Simulation summary

[r²SCAN on r²SCAN+rVV10 geometries] 2H-WS2 (P63/mmc) with As on 2.08% of the S sites (7.7×10²⁰ cm⁻³), bulk layered crystal, periodic array of neutral dopants, at the undoped r2SCAN+rVV10 lattice, no spin-orbit coupling (remark: not checked against measurements): doped-to-undoped band velocity ratio at the Fermi surface, corrected for supercell band folding = 0.97, retained spectral weight (unfolded band, Fermi surface) = 91 %, As band character at EF = 3.5 %, projected weight of the undoped band on the atom to be replaced, at the Fermi surface = 0.7 %
[LAK on r²SCAN geometries] P63mc 4H-SiC with 6.25% Sn occupancy of the Si sublattice (3.0×10²¹ cm⁻³), neutral dopants periodically arranged on hexagonal sites (4 C neighbors, symmetry 3m), undoped lattice constants from r2SCAN, SOC omitted (remark: not checked against measurements; another form is close in energy, and other methods may prefer it): CB group velocity divided by that of the pristine host, corrected for supercell folding and taken at the level one electron per impurity atom would reach = 0.96, unfolded CB spectral weight at EF assuming 1 e⁻ per dopant = 94 %, site-projected CB weight on Sn (at the filling level for 1 electron/dopant) = 3.4 %, contribution of the replaced host atom to the conduction band before doping, at the Fermi level for one electron per dopant = 4.7 %
[r²SCAN] B-doped Si (Fd-3m, 9.2×10²⁰ cm⁻³, 1.85 at.% substitutional B), without spin-orbit coupling, periodic arrangement of neutral dopant atoms, undoped bulk r2SCAN cell dimensions (remark: not checked against measurements): doped-to-undoped band velocity ratio at the Fermi surface, corrected for supercell band folding = 1, retained spectral weight (unfolded band, Fermi surface) = 99 %, B band character at EF = 2.6 %, projected weight of the undoped band on the atom to be replaced, at the Fermi surface = 1.9 %
[HSE06 on r²SCAN+rVV10 geometries] V-substituted 2H-WS2 (P63/mmc, 4.17% of W replaced, N_V = 7.7×10²⁰ cm⁻³), layered crystal in bulk form, neutral dopant superlattice, r2SCAN+rVV10 cell parameters of the undoped host, SOC excluded (remark: not checked against measurements): doped-to-undoped band velocity ratio at the Fermi surface, corrected for supercell band folding = 1, retained spectral weight (unfolded band, Fermi surface) = 90 %, V band character at EF = 11 %, projected weight of the undoped band on the atom to be replaced, at the Fermi surface = 2.9 %
[r²SCAN] GaN:Mg (P63mc, [Mg] = 1.2×10²¹ cm⁻³, 2.78% of Ga sites), without spin-orbit coupling, periodic arrangement of neutral dopant atoms, undoped bulk r2SCAN cell dimensions (remark: not checked against measurements): doped-to-undoped band velocity ratio at the Fermi surface, corrected for supercell band folding = 0.90, retained spectral weight (unfolded band, Fermi surface) = 82 %, Mg band character at EF = 0.8 %, projected weight of the undoped band on the atom to be replaced, at the Fermi surface = 0.6 %
[LAK on r²SCAN+rVV10 geometries] Nb-substituted 2H-WSe2 (P63/mmc, 4.17% of W replaced, N_Nb = 6.7×10²⁰ cm⁻³), layered crystal in bulk form, neutral dopant superlattice, r2SCAN+rVV10 cell parameters of the undoped host, SOC excluded (remark: not checked against measurements): doped-to-undoped band velocity ratio at the Fermi surface, corrected for supercell band folding = 0.96, retained spectral weight (unfolded band, Fermi surface) = 86 %, Nb band character at EF = 6.7 %, projected weight of the undoped band on the atom to be replaced, at the Fermi surface = 3.1 %
[TASK on r²SCAN geometries] Bi-doped Si (Fd-3m, 9.2×10²⁰ cm⁻³, 1.85 at.% substitutional Bi), without spin-orbit coupling, periodic arrangement of neutral dopant atoms, undoped bulk r2SCAN cell dimensions (remark: not checked against measurements): doped-to-undoped band velocity ratio at the Fermi surface, corrected for supercell band folding = 0.98, retained spectral weight (unfolded band, Fermi surface) = 91 %, Bi band character at EF = 6.0 %, projected weight of the undoped band on the atom to be replaced, at the Fermi surface = 1.9 %
[r²SCAN] hexagonal GaN (P63mc) in which Sn substitutes for 1.39% of the Ga (dopant concentration 6.1×10²⁰ cm⁻³), without spin-orbit coupling, periodic arrangement of neutral dopant atoms, undoped bulk r2SCAN cell dimensions (remark: not checked against measurements): doped-to-undoped band velocity ratio at the Fermi surface, corrected for supercell band folding = 0.95, retained spectral weight (unfolded band, Fermi surface) = 87 %, Sn band character at EF = 4.5 %, projected weight of the undoped band on the atom to be replaced, at the Fermi surface = 0.5 %
[TASK on r²SCAN geometries] 3C-SiC:Ge (F-43m, 1.56% of Si sites, [Ge] = 7.6×10²⁰ cm⁻³), without spin-orbit coupling, periodic arrangement of neutral dopant atoms, undoped bulk r2SCAN cell dimensions (remark: not checked against measurements): CB group velocity divided by that of the pristine host, corrected for supercell folding and taken at the level one electron per impurity atom would reach = 1, unfolded CB spectral weight at EF assuming 1 e⁻ per dopant = 100 %, site-projected CB weight on Ge (at the filling level for 1 electron/dopant) = 1.2 %, contribution of the replaced host atom to the conduction band before doping, at the Fermi level for one electron per dopant = 1.1 %
[HSE06 on r²SCAN geometries] ZnO:Mg (P63mc, [Mg] = 2.6×10²¹ cm⁻³, 6.25% of Zn sites), without spin-orbit coupling, periodic arrangement of neutral dopant atoms, undoped bulk r2SCAN cell dimensions (remark: not checked against measurements): CB group velocity divided by that of the pristine host, corrected for supercell folding and taken at the level one electron per impurity atom would reach = 1, unfolded CB spectral weight at EF assuming 1 e⁻ per dopant = 99 %, site-projected CB weight on Mg (at the filling level for 1 electron/dopant) = 0.8 %, contribution of the replaced host atom to the conduction band before doping, at the Fermi level for one electron per dopant = 2.7 %
[LAK on r²SCAN geometries] 3C-SiC (F-43m) with As on 6.25% of the Si sites (3.0×10²¹ cm⁻³), periodic array of neutral dopants, at the undoped r2SCAN lattice, no spin-orbit coupling (remark: not checked against measurements): doped-to-undoped band velocity ratio at the Fermi surface, corrected for supercell band folding = 0.98, retained spectral weight (unfolded band, Fermi surface) = 99 %, As band character at EF = 8.4 %, projected weight of the undoped band on the atom to be replaced, at the Fermi surface = 4.8 %
[HSE06 on r²SCAN geometries] InAs (F-43m) with Si on 3.7% of the As sites (6.6×10²⁰ cm⁻³), periodic array of neutral dopants, at the undoped r2SCAN+rVV10 lattice, no spin-orbit coupling (remark: not checked against measurements): doped-to-undoped band velocity ratio at the Fermi surface, corrected for supercell band folding = 1.01, retained spectral weight (unfolded band, Fermi surface) = 89 %, Si band character at EF = 6.1 %, projected weight of the undoped band on the atom to be replaced, at the Fermi surface = 2.7 %
[LAK on r²SCAN geometries] ZnO:Ta (P63mc, [Ta] = 1.2×10²¹ cm⁻³, 2.78% of Zn sites), without spin-orbit coupling, r2SCAN cell size and shape kept as before doping, periodically spaced neutral dopants, local point group 3m (remark: not checked against measurements; its carriers are neither clearly free nor bound): CB group velocity divided by that of the pristine host, corrected for supercell folding and taken at the level one electron per impurity atom would reach = 0.82, unfolded CB spectral weight at EF assuming 1 e⁻ per dopant = 65 %, site-projected CB weight on Ta (at the filling level for 1 electron/dopant) = 2.5 %, contribution of the replaced host atom to the conduction band before doping, at the Fermi level for one electron per dopant = 1.2 %
[TASK on r²SCAN geometries] ZnO:Se (P63mc, [Se] = 2.6×10²¹ cm⁻³, 6.25% of O sites), without spin-orbit coupling, periodic arrangement of neutral dopant atoms, undoped bulk r2SCAN cell dimensions (remark: not checked against measurements): CB group velocity divided by that of the pristine host, corrected for supercell folding and taken at the level one electron per impurity atom would reach = 1.02, unfolded CB spectral weight at EF assuming 1 e⁻ per dopant = 88 %, site-projected CB weight on Se (at the filling level for 1 electron/dopant) = 2.8 %, contribution of the replaced host atom to the conduction band before doping, at the Fermi level for one electron per dopant = 3.6 %
[LAK on r²SCAN geometries] In2O3 (Ia-3) with Sn on 1.56% of the In sites (4.8×10²⁰ cm⁻³), periodic array of neutral dopants, site beside 6 O, at the undoped r2SCAN lattice, site symmetry -3, no spin-orbit coupling (remark: not checked against measurements; another form is close in energy, and other methods may prefer it): doped-to-undoped band velocity ratio at the Fermi surface, corrected for supercell band folding = 1, retained spectral weight (unfolded band, Fermi surface) = 99 %, Sn band character at EF = 1.4 %, projected weight of the undoped band on the atom to be replaced, at the Fermi surface = 1.0 %
[HSE06 on r²SCAN geometries] crystalline InGaZnO4 (R3m) at a substitutional F doping level of 1.4×10²¹/cm³ (O-site fraction 2.78%), crystal with Ga and Zn in separate layers, periodic array of neutral dopants, site beside 1 Ga and 3 Zn, at the undoped r2SCAN lattice, site symmetry m, no spin-orbit coupling (remark: not checked against measurements; another form is close in energy, and other methods may prefer it): doped-to-undoped band velocity ratio at the Fermi surface, corrected for supercell band folding = 1.02, retained spectral weight (unfolded band, Fermi surface) = 99 %, F band character at EF = 0.6 %, projected weight of the undoped band on the atom to be replaced, at the Fermi surface = 1.2 %
[TASK on r²SCAN geometries] Si3Ge in the P-4m2 structure with 2.08% substitution of Si by B (7.5×10²⁰ cm⁻³), ordered alloy, periodic array of neutral dopants, site beside 4 Si, at the undoped r2SCAN lattice, site symmetry -42m, no spin-orbit coupling (remark: not checked against measurements; another form is close in energy, and other methods may prefer it): doped-to-undoped band velocity ratio at the Fermi surface, corrected for supercell band folding = 1, retained spectral weight (unfolded band, Fermi surface) = 99 %, B band character at EF = 1.9 %, projected weight of the undoped band on the atom to be replaced, at the Fermi surface = 1.3 %
[r²SCAN] 3C-SiC (F-43m) with Bi on 1.56% of the Si sites (7.6×10²⁰ cm⁻³), periodic array of neutral dopants, at the undoped r2SCAN lattice, no spin-orbit coupling (remark: not checked against measurements): doped-to-undoped band velocity ratio at the Fermi surface, corrected for supercell band folding = 0.99, retained spectral weight (unfolded band, Fermi surface) = 99 %, Bi band character at EF = 2.8 %, projected weight of the undoped band on the atom to be replaced, at the Fermi surface = 1.1 %
[LAK on r²SCAN geometries] Si3Ge in the P-4m2 structure with 2.08% substitution of Si by Bi (7.5×10²⁰ cm⁻³), ordered alloy, periodic array of neutral dopants, site beside 2 Si and 2 Ge, at the undoped r2SCAN lattice, site symmetry mm2, no spin-orbit coupling (remark: not checked against measurements; another form is close in energy, and other methods may prefer it): doped-to-undoped band velocity ratio at the Fermi surface, corrected for supercell band folding = 0.98, retained spectral weight (unfolded band, Fermi surface) = 82 %, Bi band character at EF = 8.3 %, projected weight of the undoped band on the atom to be replaced, at the Fermi surface = 1.5 %
[r²SCAN] GaAs (F-43m) with O on 1.56% of the As sites (3.4×10²⁰ cm⁻³), periodic array of neutral dopants, at the undoped r2SCAN lattice, no spin-orbit coupling (remark: not checked against measurements): CB group velocity divided by that of the pristine host, corrected for supercell folding and taken at the level one electron per impurity atom would reach = 0.85, unfolded CB spectral weight at EF assuming 1 e⁻ per dopant = 88 %, site-projected CB weight on O (at the filling level for 1 electron/dopant) = 2.5 %, contribution of the replaced host atom to the conduction band before doping, at the Fermi level for one electron per dopant = 0.6 %
[TASK on r²SCAN geometries] InGaZnO4 (R3m) with Ge on 25% of the In sites (3.1×10²¹ cm⁻³), crystal with Ga and Zn in separate layers, periodic array of neutral dopants, at the undoped r2SCAN lattice, no spin-orbit coupling (remark: not checked against measurements): doped-to-undoped band velocity ratio at the Fermi surface, corrected for supercell band folding = 0.99, retained spectral weight (unfolded band, Fermi surface) = 88 %, Ge band character at EF = 9.8 %, projected weight of the undoped band on the atom to be replaced, at the Fermi surface = 5.8 %
[HSE06 on r²SCAN geometries] 3C-SiC crystal (F-43m) with 1.5×10²¹ indium atoms per cubic centimeter incorporated on 3.12% of its carbon sites, without spin-orbit coupling, periodic arrangement of neutral dopant atoms, undoped bulk r2SCAN cell dimensions (remark: not checked against measurements): band velocity relative to the undoped band's (corrected for the array's band folding, valence band, at the level that one hole per dopant would reach) = 0.93, Bloch character retained by the unfolded valence band at the energy to which one hole per dopant would empty it = 69 %, share of the band on In (valence band, at the level that one hole per dopant would reach) = 0.9 %, share of the band on the replaced atom before doping (valence band, at the level that one hole per dopant would reach) = 2.3 %
[r²SCAN] F-43m InP containing 3.1×10²⁰ cm⁻³ of Si_In defects (1.56% of In sites), neutral dopants in a periodic supercell, lattice constants fixed at the undoped r2SCAN+rVV10 values, without SOC (remark: not checked against measurements): doped-to-undoped band velocity ratio at the Fermi surface, corrected for supercell band folding = 0.99, retained spectral weight (unfolded band, Fermi surface) = 93 %, Si band character at EF = 3.5 %, projected weight of the undoped band on the atom to be replaced, at the Fermi surface = 0.9 %
[r²SCAN] Al-doped Si (Fd-3m, 2.3×10²⁰ cm⁻³, 0.463 at.% substitutional Al), without spin-orbit coupling, periodic arrangement of neutral dopant atoms, undoped bulk r2SCAN cell dimensions (remark: not checked against measurements): doped-to-undoped band velocity ratio at the Fermi surface, corrected for supercell band folding = 0.96, retained spectral weight (unfolded band, Fermi surface) = 89 %, Al band character at EF = 1.9 %, projected weight of the undoped band on the atom to be replaced, at the Fermi surface = 0.5 %
[LAK on r²SCAN geometries] F-43m SiGe containing 3.7×10²⁰ cm⁻³ of Bi_Si defects (1.56% of Si sites), non-SOC calculation, ordered alloy host at its undoped r2SCAN lattice constants, periodic neutral impurity array (remark: not checked against measurements; the mass is rough, as the band is strongly mixed): doped-to-undoped band velocity ratio at the Fermi surface, corrected for supercell band folding = 0.93
[TASK on r²SCAN geometries] 3C-SiC:Te (F-43m, 0.926% of Si sites, [Te] = 4.5×10²⁰ cm⁻³), without spin-orbit coupling, periodic arrangement of neutral dopant atoms, undoped bulk r2SCAN cell dimensions (remark: not checked against measurements): doped-to-undoped band velocity ratio at the Fermi surface, corrected for supercell band folding = 0.97, retained spectral weight (unfolded band, Fermi surface) = 85 %, Te band character at EF = 9.3 %, projected weight of the undoped band on the atom to be replaced, at the Fermi surface = 0.6 %
[r²SCAN] R3m phase of InGaZnO4 with hydrogen impurities occupying 1.56% of the oxygen lattice sites (7.7×10²⁰ per cm³), crystal with Ga and Zn in separate layers, periodic array of neutral dopants, site beside 1 Ga and 3 Zn, at the undoped r2SCAN lattice, no spin-orbit coupling (remark: not checked against measurements): doped-to-undoped band velocity ratio at the Fermi surface, corrected for supercell band folding = 0.91, retained spectral weight (unfolded band, Fermi surface) = 94 %, H band character at EF = 0.3 %, projected weight of the undoped band on the atom to be replaced, at the Fermi surface = 0.7 %
[LAK on r²SCAN geometries] F-43m InAs containing 6.6×10²⁰ cm⁻³ of Ge_As defects (3.7% of As sites), neutral dopants in a periodic supercell, lattice constants fixed at the undoped r2SCAN+rVV10 values, without SOC (remark: not checked against measurements): doped-to-undoped band velocity ratio at the Fermi surface, corrected for supercell band folding = 0.99, retained spectral weight (unfolded band, Fermi surface) = 81 %, Ge band character at EF = 11 %, projected weight of the undoped band on the atom to be replaced, at the Fermi surface = 2.7 %
[HSE06 on r²SCAN geometries] Sb-doped SnO2 (P42/mnm, 4.17% of Sn sites substituted, 1.1×10²¹ cm⁻³), without spin-orbit coupling, periodic arrangement of neutral dopant atoms, undoped bulk r2SCAN cell dimensions (remark: not checked against measurements): doped-to-undoped band velocity ratio at the Fermi surface, corrected for supercell band folding = 1.03, retained spectral weight (unfolded band, Fermi surface) = 94 %, Sb band character at EF = 7.1 %, projected weight of the undoped band on the atom to be replaced, at the Fermi surface = 2.3 %
[r²SCAN] 3C-SiC crystal (F-43m) with 3.0×10²¹ tin atoms per cubic centimeter incorporated on 6.25% of its carbon sites, without spin-orbit coupling, periodic arrangement of neutral dopant atoms, undoped bulk r2SCAN cell dimensions (remark: not checked against measurements; the doped cell is a semimetal): CB group velocity divided by that of the pristine host, corrected for supercell folding and taken at the level one electron per impurity atom would reach = 1, unfolded CB spectral weight at EF assuming 1 e⁻ per dopant = 78 %, site-projected CB weight on Sn (at the filling level for 1 electron/dopant) = 8.6 %, contribution of the replaced host atom to the conduction band before doping, at the Fermi level for one electron per dopant = 1.5 %
[HSE06 on r²SCAN geometries] 3C-SiC crystal (F-43m) with 3.0×10²¹ gallium atoms per cubic centimeter incorporated on 6.25% of its silicon sites, without spin-orbit coupling, periodic arrangement of neutral dopant atoms, undoped bulk r2SCAN cell dimensions (remark: not checked against measurements): doped-to-undoped band velocity ratio at the Fermi surface, corrected for supercell band folding = 1, retained spectral weight (unfolded band, Fermi surface) = 71 %, Ga band character at EF = 7.9 %, projected weight of the undoped band on the atom to be replaced, at the Fermi surface = 1.8 %
[LAK on r²SCAN geometries] crystalline InGaZnO4 (R3m) at a substitutional Se doping level of 1.4×10²¹/cm³ (O-site fraction 2.78%), crystal with Ga and Zn in separate layers, periodic array of neutral dopants, site beside 1 Ga and 3 Zn, at the undoped r2SCAN lattice, site symmetry m, no spin-orbit coupling (remark: not checked against measurements; another form is close in energy, and other methods may prefer it): CB group velocity divided by that of the pristine host, corrected for supercell folding and taken at the level one electron per impurity atom would reach = 1, unfolded CB spectral weight at EF assuming 1 e⁻ per dopant = 95 %, site-projected CB weight on Se (at the filling level for 1 electron/dopant) = 1.7 %, contribution of the replaced host atom to the conduction band before doping, at the Fermi level for one electron per dopant = 1.2 %